Calculated properties

PBEsol on HSE06 geometries gives the Te-Te pair (Te_Si–Te_Si) in Si (charge +1, spin 1/2, about C3v symmetry, nucleus: Si with 4 Si at 2.35 to 2.36 Å, 5.73 Å from the atom with the most spin, mean of 6 alike) (remark: probably depends on the cell's size; the isotropic part lacks core polarization) an isotropic ²⁹Si hyperfine coupling a of -17.2 MHz and an axial ²⁹Si hyperfine coupling b (A∥ = a + 2b) of -0.24 MHz.
PBEsol on HSE06 geometries gives the N-C pair (N_C–C_Si) in 3C-SiC (space group F-43m) (3C polytype, charge 0, spin 1/2, about C3v symmetry, nucleus: Si with 4 C at 1.87 to 1.91 Å, 2.66 Å from the atom with the most spin, mean of 3 alike) (remark: the isotropic part lacks core polarization) an isotropic ²⁹Si hyperfine coupling a of -23.6 MHz and an axial ²⁹Si hyperfine coupling b (A∥ = a + 2b) of -1.77 MHz.